r2SCAN, from the Fermi surface gives intermetallic MnCoGa [#107] an average plasma frequency ω_p of 5.82 eV.
r2SCAN, from the Fermi surface gives the hafnium beryllium nitride Hf3BeN [#63] an average plasma frequency ω_p of 3.75 eV.
r2SCAN, from the Fermi surface predicts that intermetallic Hf3Rh [#121] has an average plasma frequency ω_p of 1.78 eV.
r2SCAN+rVV10, from the Fermi surface gives In3Se2S2 [#166] an average plasma frequency ω_p of 3.39 eV.
r2SCAN, from the Fermi surface gives intermetallic Mg2Pd2Ga [#15] an average plasma frequency ω_p of 4.75 eV.
r2SCAN, from the Fermi surface predicts that Sc2GeTe [#166] has an average plasma frequency ω_p of 2.18 eV.
r2SCAN+rVV10, from the Fermi surface gives the potassium mercury fluoride K3Hg4F12 [#204] an average plasma frequency ω_p of 1.89 eV.
r2SCAN, from the Fermi surface predicts that L12 CuAu3 has an average plasma frequency ω_p of 7.85 eV.
r2SCAN, from the Fermi surface gives the niobium molybdenum tin germanide Nb3Mo3SnGe [#146] an average plasma frequency ω_p of 2.93 eV.
r2SCAN, from the Fermi surface gives V5Se4 [C2/m] an average plasma frequency ω_p of 0.26 eV.
r2SCAN, from the Fermi surface predicts that Mg2Ir2Ge [Immm] has an average plasma frequency ω_p of 5.53 eV.
r2SCAN, from the Fermi surface predicts that intermetallic Pt2Al [#51] has an average plasma frequency ω_p of 1.91 eV.
r2SCAN, from the Fermi surface predicts that the hafnium zirconium oxide HfZr3O [#2] has an average plasma frequency ω_p of 2.27 eV.
r2SCAN, from the Fermi surface predicts that Pt2Si [I4/mmm] has an average plasma frequency ω_p of 7.35 eV.
r2SCAN, from the Fermi surface predicts that intermetallic MgPt5Be4 [#123] has an average plasma frequency ω_p of 6.36 eV.
r2SCAN+rVV10, from the Fermi surface predicts that intermetallic Ba3ZnGa [#63] has an average plasma frequency ω_p of 2.80 eV.